Simulation summary

r2SCAN predicts that interfacial Ag in the Rh(111)/Ti-TiN(111) coincidence interface (Ti-terminated TiN) (1 solute per 1.00 nm², 16:13 surface unit cell match, twist angle 13.9°, TiN strain -0.4% and -0.4%) (remark: not checked against measurements; an idealized interface, with no sites tried inside the TiN) has a segregation energy from a substitutional site in bulk Rh (negative if bound) (most stable site) of -0.35 eV. harmonic transition-state theory on rev-vdW-DF2 predicts that the C2H2* → 2CH* step on Si-terminated Mo3Si(110) + 17.7 Si/nm² (A = 1.35 nm²) (remark: this method missed its lab check on clean surfaces' barriers; the surface itself rearranges; an adsorbed state may be short-lived; the search may have missed a lower arrangement of the layer; the barrier may be too low, as DFT didn't follow the whole path) has a log10 of the backward rate constant in s⁻¹ (300 °C, per site at unit coverages) of -1.2. PBEsol gives the band of the bend of SiH bonded to two Cl and Ge (the higher in wavenumber of 2 such; one mode per cell) at the reacting site after the step SiHCl3(g) → SiHCl2* + Cl* (at two bonded surface atoms (bare Ge and bare Ge)) on Si(110) with adsorbed H covering the rest of the surface (simulation cell of 1.3 nm²) (remark: not checked against measurements; the product may have lower forms) an infrared intensity (per cell, field normal to the surface) of 0.5 km/mol. r²SCAN+rVV10 gives an antiparallel bilayer of H-WTe2 on ZrS2 with its upper layer shifted 1/6 of the cell's long diagonal from AbC CbC stacking (sites lettered from the bottom, anions in capitals, strained to a common lattice, AbC AcA is at 1/3) (remark: not checked against measurements; rough, as the gap is nearly or fully closed) an energy relative to AbC AcA stacking of 53.44 meV per unit cell, an interlayer spacing between the facing atomic planes of 3.575 Å and an electrostatic potential step (vacuum above minus below) of 463.5 mV. HSE06 ΔSCF on r²SCAN+rVV10 geometries predicts that a surface Zn atom (bonded to 2 O and 2 F, and to Cl of the adsorbate; 2.6 Å below the adsorbate-free surface's top heavy atom) beside intact adsorbed MoO2Cl2 on fluorinated ZnO(10-10) surface of wurtzite, 11.9 F per nm² (adsorbed at an areal density of 0.75/nm²) (remark: its lab check passed, but had no case like this; the surface is metastable, as it has a lower form; partly dissociated, with a bond stretched by over 18%; its calibration, in a metal, may not carry over; at best metastable, as a reacted form is lower; a bond of the surface opens) has a core-level Zn 2p3/2 binding energy (from the vacuum level of the adsorbate-free surface, calibrated to one measured line) of 1028.73 eV. RPBE//rev-vdW-DF2 predicts that Si(CH3)3(OH) adsorbed on W(110) (remark: the same calculation in rev-vdW-DF2 missed its lab check) has an adsorption energy (negative if bound) of -0.18 eV and a formation energy (against CH4(g), SiH4(g), H2O(g) and H2(g)) of 0.14 eV. r²SCAN on r²SCAN+rVV10 geometries predicts that a C atom (bonded to H and 2 C, and to Ni of the surface) of intact adsorbed CoCp2 on bare NiSi (010) substrate (Pnma axes, b < a, c) (adsorbed at an areal density of 0.89/nm²) (remark: the thin slab distorts; the surface is metastable, as it has a lower form; partly dissociated, with a bond stretched by over 18%; a bond of the surface opens) has a Bader charge of C (ground state) of -0.12 e, a Bader charge of C (with the core hole, counting its charge) of -1.25 e and an adsorbate's gain of Bader electrons with the core hole (which overstates the charge transfer) of 0.83. rev-vdW-DF2 gives MoCl5 adsorbed on Mo(321) with a precoverage of 7.2 CH3 nm⁻² (A = 1.11 nm²) (remark: this method missed its lab check on clean surfaces; the layer rearranges into a higher form than its reference, and a lower one may exist; the search may have missed a lower arrangement of the layer) an adsorption energy (negative if bound) of -2.84 eV. r²SCAN+rVV10 gives GaEt3 adsorbed on bare θ-TaN(0001), ending in Ta (coverage 1.12 per nm², intact) (remark: the surface is metastable, as it has a lower form; at best metastable, as a reacted form is lower in r2SCAN+rVV10) a deformation energy of the surface of 0.25 eV, a deformation energy of the adsorbate of 2.08 eV, an interaction energy of the deformed adsorbate and surface of -5.33 eV and a nonlocal dispersion term of the adsorption energy of -0.83 eV. harmonic transition-state theory on RPBE//rev-vdW-DF2 gives the reaction Zr(CH3)2* → Zr(CH3)* + CH3* on Al-terminated D023-ZrAl3(110) (remark: the saddle has no imaginary mode on a rigid slab) a log10 of the forward rate constant in s⁻¹ (200 °C) of 6.1, a log10 of the forward rate constant in s⁻¹ (300 °C) of 7.6, a log10 of the forward rate constant in s⁻¹ (400 °C) of 8.7 and a log10 of the backward rate constant in s⁻¹ (300 °C, per site at unit coverages) of 6.7. r2SCAN gives Co (space group Fm-3m) (in shear on (111) along [1-10], other stresses relaxed) a true shear stress (at 1.4% shear strain) of 1.04 GPa, a true shear stress (at 3.5% shear strain) of 2.57 GPa, a true shear stress (at 7% shear strain) of 4.57 GPa, a true shear stress (at 8.8% shear strain) of 5.27 GPa, a true shear stress (at 10.5% shear strain) of 5.67 GPa and a true shear stress (at 11.4% shear strain) of 5.65 GPa. rev-vdW-DF2 gives the reaction H2O* → OH* + H* on Ru(10-15) precovered with 5.9 C2H5 per nm² (1.35 nm² cell) (remark: this method missed its lab check on clean surfaces' barriers; the layer rearranges into a lower form than its reference; the layer has a lower arrangement that the search missed; the search may have missed a lower arrangement of the layer) a reverse activation barrier from the separately adsorbed products of 1.26 eV. HSE06 predicts that a Nb substitutional on Zr complexed with a F interstitial in baddeleyite (ZrO2) (charge +1, spin 1/2, about C1 symmetry, nucleus: O with 3 Zr at 2.07 to 2.17 Å and 1 O at 2.25 Å, 2.25 Å from the atom with the most spin) (remark: a lower, rearranged state exists) has an isotropic ¹⁷O hyperfine coupling a of -46.9 MHz, an axial ¹⁷O hyperfine coupling b (A∥ = a + 2b) of -29.7 MHz, a quadrupole coupling eQVzz/h of ¹⁷O of -2.37 MHz, a field-gradient asymmetry η of 0.70, a net spin on the atom (in its Voronoi cell) of 0.175 electrons and a net s spin on the atom (in its PAW sphere) of 0.007 electrons. r2SCAN gives Ti migration by the vacancy mechanism in TaB2 (space group P6/mmm) (on Ta's site, paired with a vacancy of Ta) a Bader charge of Ti (at the transition state) of 1.41 e, a magnetic moment of Ti (at the transition state) of 0.01 μB, a relaxation volume (at the transition state) of 1.5 Å³, a shortest Ti-B distance (at the transition state) of 2.33 Å and a shortest Ti-Ta distance (at the transition state) of 2.65 Å. r²SCAN on r²SCAN+rVV10 geometries predicts that an F atom (bonded to C, and to Hf of the surface) of intact adsorbed hexafluoroacetylacetone (enol) on fluorinated monoclinic HfO2(001), with 7.6 bridging F per nm² (coverage 0.95 per nm²) (remark: one of several forms of this termination; the surface is metastable, as it has a lower form; at best metastable, as a reacted form is lower) has a Bader charge of F (ground state) of -0.66 e, a Bader charge of F (with the core hole, counting its charge) of 0.04 e and an adsorbate's gain of Bader electrons with the core hole (which overstates the charge transfer) of 0.12. r2SCAN predicts that an O atom (neighbours Ga at 1.83 Å (which has 4 O), Ga at 1.88 Å (4 O), Ga at 1.90 Å (4 O); 3.37 Å from the defect) at an O vacancy holding one H (charge -1; as H on metal; the missing O was bonded to 3 Ga; nearest metals Ga at 1.9 Å, Ga at 2.0 Å, Ga at 2.2 Å, Ga at 3.0 Å and Ga at 3.2 Å) in amorphous Ga2O3 (a-Ga2O3) (remark: not checked against measurements; a learned potential made the glass; metals trap two of the electrons; without the cell's charged background, about 0.2 eV higher per unit of positive charge; with the core hole its sign may differ) has an initial-state O 1s binding-energy shift (relative to its element's mean in the defect-free film) of 0.35 eV and an initial-state O 1s binding-energy shift (relative to the same atom without the defect) of 0.65 eV.